Simulation summary

Compound & Symmetry & Functional & E_f [eV atom⁻¹] \\
\hline
rhombohedral BiSb3Te6 & R-3m, No. 166 & optB86b-vdW & -0.14 \\